## BaAgBiS3 (space group P21/m), (100) surface, 8.2 Å film
DFT (r2SCAN) results
electron affinity (EA): 4.65 eV